orthorhombic BaNaH3 (Pnma, no. 62); HSE06; calculated band gap Eg 3.73 eV
rhombohedral Cu2SmLaO4 (R-3m, no. 166); HSE06 (remark: 4f moments left out); magnetic moment per atom 0.00 μ_B/atom